Simulation summary

- Fe9Co2Mn (P4/mmm): DFT-HSE06 net spin moment 2.81 μ_B/atom